Calculated properties

At the r2SCAN level, rhombohedral Ag1 Cu2 Pt1 Sc4 (R$\bar{3}$m, rhombohedral) shows a σ$_{abs}$/V for a small spherical nanoparticle in water at λ = 400–700 nm of 28 μm²/μm³ and a σ$_{abs}$/V for a small spherical nanoparticle in water at λ = 700–1350 nm of 7.6 μm²/μm³.
According to r2SCAN, hexagonal Ru12 Sc2 Si7 (P$\bar{6}$, hexagonal) has a σ$_{abs}$/V for a small spherical nanoparticle in water at λ = 400–700 nm of 13 μm²/μm³ and a σ$_{abs}$/V for a small spherical nanoparticle in water at λ = 700–1350 nm of 4.8 μm²/μm³.
At the r2SCAN level, hexagonal Cu1 Pt1 (P$\bar{6}$m2, hexagonal) shows a σ$_{abs}$/V for a small spherical nanoparticle in water at λ = 400–700 nm of 17 μm²/μm³ and a σ$_{abs}$/V for a small spherical nanoparticle in water at λ = 700–1350 nm of 3.7 μm²/μm³.
According to r2SCAN, CuHf4N3 (R-3m) has a σ$_{abs}$/V for a small spherical nanoparticle in water at λ = 400–700 nm of 24 μm²/μm³ and a σ$_{abs}$/V for a small spherical nanoparticle in water at λ = 700–1350 nm of 4.3 μm²/μm³.